Computed values

Task: estimate the PBEsol result for Al₈Cu₂IrNi₅ (Cmmm) (-1.2% uniaxial strain along [100]).
Answer: distance from nickel to the furthest atom in its first coordination sphere 2.523 Å and average Poisson strain 0.497 %

Task: estimate the PBE result for Sr3Ni2O5 (Immm).
Answer: distance from nickel to the furthest atom in its first coordination sphere 1.947 Å

Task: estimate the PBE result for Cu₂NiRu (Cm) (+1% biaxial strain in the (100) plane).
Answer: distance from nickel to the furthest atom in its first coordination sphere 2.659 Å and ε_⊥ (normal to the (100) plane) -0.740 %

Q: What does PBEsol give for Ni3Al4 (C2/m) (-1% uniaxial strain along [010])?
A: The distance from nickel to the furthest atom in its first coordination sphere is 2.483 Å and the average Poisson strain is 0.357 %.

Task: estimate the r²SCAN result for Cu₃Ni (Cmmm) (at 1.5 GPa).
Answer: distance from nickel to the furthest atom in its first coordination sphere 2.874 Å and relative volume variation -0.827 %

Q: What does PBE give for IrNiPt₂Si₄ (Pm) (+1.5% uniaxial strain along [001])?
A: The distance from nickel to the furthest atom in its first coordination sphere is 2.938 Å and the average Poisson strain is -0.486 %.

Q: What does PBE give for nisbite (NiSb₂) (-2.4% biaxial strain in the (001) plane)?
A: The distance from nickel to the furthest atom in its first coordination sphere is 2.585 Å and the ε_⊥ (normal to the (001) plane) is 2.102 %.

Task: estimate the PBEsol result for As₃Co₂Ni₂P (Pmm2) (at 20 GPa).
Answer: distance from nickel to the furthest atom in its first coordination sphere 2.445 Å and relative volume variation -8.735 %

Task: estimate the PBEsol result for Ge₄Ni₃Pd (Pm) (-0.8% biaxial strain in the (010) plane).
Answer: distance from nickel to the furthest atom in its first coordination sphere 2.837 Å and ε_⊥ (normal to the (010) plane) 1.140 %

Q: What does PBE give for orthorhombic NiSiTi (Pnma)?
A: The distance from nickel to the furthest atom in its first coordination sphere is 2.900 Å.

Task: estimate the PBEsol result for CoNi₃Si₈ (C2/m) (+1% uniaxial strain along [010]).
Answer: distance from nickel to the furthest atom in its first coordination sphere 2.342 Å and average Poisson strain -0.284 %

Q: What does PBEsol give for Pt2Mo-type MoNi₂ (Immm) (+2% biaxial strain in the (001) plane)?
A: The distance from nickel to the furthest atom in its first coordination sphere is 2.642 Å and the ε_⊥ (normal to the (001) plane) is -1.345 %.

Task: estimate the PBE result for Ni₃PtSi₄ (Pm) (-1.5% biaxial strain in the (100) plane).
Answer: distance from nickel to the furthest atom in its first coordination sphere 2.790 Å and ε_⊥ (normal to the (100) plane) 1.324 %

Task: estimate the PBEsol result for Ge₂NiPt (P2₁/c) (-1.2% uniaxial strain along [001]).
Answer: distance from nickel to the furthest atom in its first coordination sphere 2.884 Å and average Poisson strain 0.472 %

Task: estimate the PBE result for Co₅NiRu (Cm) (-1.2% uniaxial strain along [010]).
Answer: distance from nickel to the furthest atom in its first coordination sphere 2.541 Å and average Poisson strain 0.386 %

Q: What does PBEsol give for AgAl₄Ni₃ (Cmmm) (+1.5% biaxial strain in the (001) plane)?
A: The distance from nickel to the furthest atom in its first coordination sphere is 3.195 Å and the ε_⊥ (normal to the (001) plane) is -1.420 %.

Task: estimate the PBE result for NiSi₄Ti (Amm2).
Answer: distance from nickel to the furthest atom in its first coordination sphere 2.775 Å

Task: estimate the PBE result for Fe₇Ni (C2/m) (-0.8% uniaxial strain along [100]).
Answer: distance from nickel to the furthest atom in its first coordination sphere 2.483 Å and average Poisson strain 0.198 %

Task: estimate the PBE result for B₂FeNi (Pmn2₁) (-0.75% uniaxial strain along [100]).
Answer: distance from nickel to the furthest atom in its first coordination sphere 2.191 Å and average Poisson strain 0.315 %

Q: What does PBE give for Cu₇Ni (Cmmm) (at 8 GPa)?
A: The distance from nickel to the furthest atom in its first coordination sphere is 2.528 Å and the relative volume variation is -4.732 %.

Q: What does PBEsol give for PtNi3 (Pmmm) (+1.6% uniaxial strain along [010])?
A: The distance from nickel to the furthest atom in its first coordination sphere is 2.669 Å and the average Poisson strain is -0.547 %.

Task: estimate the PBE result for Co₃Fe₄Ni (Cmmm) (+0.75% uniaxial strain along [010]).
Answer: distance from nickel to the furthest atom in its first coordination sphere 2.868 Å and average Poisson strain -0.317 %

Task: estimate the PBEsol result for Ru3Ni (Pmmm) (+2% biaxial strain in the (001) plane).
Answer: distance from nickel to the furthest atom in its first coordination sphere 2.694 Å and ε_⊥ (normal to the (001) plane) -1.178 %

Task: estimate the r²SCAN result for GeNi₄Si₃ (Amm2).
Answer: distance from nickel to the furthest atom in its first coordination sphere 2.970 Å

Task: estimate the PBEsol result for PtNi3SiGe3 (Pm) (-1.6% biaxial strain in the (001) plane).
Answer: distance from nickel to the furthest atom in its first coordination sphere 2.912 Å and ε_⊥ (normal to the (001) plane) 1.805 %

Task: estimate the PBE result for FeCo2NiB2 (Cm) (+2% biaxial strain in the (001) plane) (remark: doubtful).
Answer: distance from nickel to the furthest atom in its first coordination sphere 2.725 Å

Task: estimate the LDA result for CoNi₂Si₆ (Immm) (-1.6% biaxial strain in the (001) plane).
Answer: distance from nickel to the furthest atom in its first coordination sphere 2.313 Å and ε_⊥ (normal to the (001) plane) 1.264 %

Task: estimate the PBEsol result for NiSiW (Amm2).
Answer: distance from nickel to the furthest atom in its first coordination sphere 2.765 Å

Task: estimate the PBE result for Co₃Ni₂Si₁₀ (Immm).
Answer: distance from nickel to the furthest atom in its first coordination sphere 2.378 Å

Task: estimate the PBE result for Ge₂Ir₃Ni₅Si₆ (Pm) (+2% biaxial strain in the (001) plane).
Answer: distance from nickel to the furthest atom in its first coordination sphere 2.962 Å and ε_⊥ (normal to the (001) plane) -2.188 %

Q: What does PBEsol give for Ge₄Ni₃Pt (Pm) (+2.25% biaxial strain in the (100) plane)?
A: The distance from nickel to the furthest atom in its first coordination sphere is 2.947 Å and the ε_⊥ (normal to the (100) plane) is -2.279 %.

Task: estimate the PBEsol result for CoNi₃Si₄ (Pm) (+2% biaxial strain in the (100) plane).
Answer: distance from nickel to the furthest atom in its first coordination sphere 2.763 Å and ε_⊥ (normal to the (100) plane) -1.929 %